At the DFT-r2SCAN level, lithium cyanamide [P42/mnm, #136] shows a net magnetic moment of 0.00 μB/atom.
At the DFT-r2SCAN level, LuTi2B6 [P6/mmm] shows a formation energy of -0.99 eV/atom.